First-principles data

PET-MAD-S 1.6 (machine-learned potential) predicts that hexagonal ordered Mo0.25W0.75Te2 in No. 187 (remark: doubtful: it includes the strain energy of another functional's geometry) has a formation energy of -0.1 eV per atom.
PBEsol gives orthorhombic ordered BaS0.2Se0.8 in No. 71 a volume of 35 Å³ per atom.
LDA predicts that SrNiSeO6 in P312 (on the lattice of SrNiTeO6) (remark: doubtful) has a static dielectric constant of 12.
HSE06 gives wolframite-type indium orthoniobate (at 2 GPa) a lowest optical phonon at the zone centre (negative if imaginary) of 121.3 cm⁻¹.
PBEsol gives MgCd2HgS4 in Pm (+1.2% uniaxial strain along [001]) a lowest optical phonon at the zone centre (negative if imaginary) of 29.57 cm⁻¹.
MS2 predicts that orthorhombic Pd8CuAu in No. 65 has a density of states within about 0.4 eV of the Fermi level of 1.327 states/eV per atom.
sX-LDA predicts that HfZrO4 in I41/a (remark: doubtful: it includes the strain energy of another functional's geometry) has an energy of mixing from HfO2 and ZrO2 in the P42/nmc structure of 0.259 meV/atom.
LDA gives cubic TiCu5 in No. 216 a volume of 12 Å³ per atom.
optB88-vdW gives BaAgGaSn2 in I-4m2 (remark: doubtful: it includes the strain energy of another functional's geometry) a formation energy of -0.3 eV per atom.
HSE06 predicts that monoclinic AlGaAsSb in No. 9 has a computed band gap of 1.6 eV.
PBEsol gives orthorhombic MgCdPtO4 in No. 74 (remark: doubtful) a static dielectric constant of 10.
PBEsol gives tetragonal CsBaAs in No. 129 an elastic constant C13 of 11.65 GPa, an elastic constant C33 of 29.33 GPa, an elastic constant C44 of 2.26 GPa and a Poisson's ratio (Hill average) of 0.342.
In the lab, WS2 (R3m) shows an optical gap of 2.07 eV (3R). HSE06+D3(BJ) predicts that 3R-WS2 in R3m has a computed band gap of 1.6 eV.
WC gives rock-salt LaP in Fm-3m a computed band gap of 0.0 eV.
r2SCAN gives tetragonal ordered In0.25Al0.75P in No. 121 a formation energy of -0.7 eV per atom.
PBEsol predicts that InGa2P2As in I-4m2 (at 1 GPa) has a volume of 22 Å³ per atom.
PBEsol gives hexagonal Y2ScSi6 in No. 191 a lowest optical phonon at the zone centre (negative if imaginary) of 65.96 cm⁻¹.
HSE06 gives trigonal ordered Mg0.5Zn0.5Se in No. 156 a computed band gap of 2.8 eV.
PBEsol gives tetragonal Ta3Cu2 in No. 139 a resistivity at 300 K of 21 μΩ cm.
mBEEF predicts that β-silver aluminium oxide (+4.5% [001] uniaxial strain, lateral dimensions fixed) has an energy relative to the unstrained cell of 14.56 meV/atom and a uniaxial stress, positive in tension of 8.016 GPa.
LDA gives trigonal Ga5AlN4As2 in No. 156 (remark: doubtful: it includes the strain energy of another functional's geometry) a formation energy of -0.4 eV per atom.
r2SCAN predicts that trigonal SrMgCu2Si2 in No. 164 has a lowest optical phonon at the zone centre (negative if imaginary) of 99.94 cm⁻¹.
In experiments on unstrained NbSe2 (P63/mmc), the band gap is 0 eV (a metal, no gap). vdW-DF-C09 gives 1T-niobium(IV) selenide (applied [11-20]–[0001] shear of +5.4%) a computed band gap of 0.0 eV.
r2SCAN predicts that tetragonal Sc4ZrTiIn6 in No. 139 has a density of 6.431 g/cm³, a mean distance to the nearest neighbour of 3.111 Å, a lattice constant a of 4.442 Å, a lattice constant c of 26.38 Å and a mean distance from the Zr site to its 12 nearest neighbours of 3.108 Å.